First-principles data

With LAK on r2SCAN geometries, we obtain for an In atom (bonded to 5 O; 2.57 Å from the defect) at an O vacancy holding two H (charge +2; as one H on metal and a hydroxyl; the missing O was bonded to 3 In and 1 Zn; nearest metals Zn at 1.9 Å, In at 2.1 Å, In at 2.2 Å, Ga at 3.7 Å and In at 3.8 Å) in amorphous phase of In-Ga-Zn-O with 2:1:2 cation stoichiometry (remark: such values missed their lab check, which had only other elements; a learned potential made the glass) a quadrupole coupling C_Q of ¹¹⁵In of -191 MHz.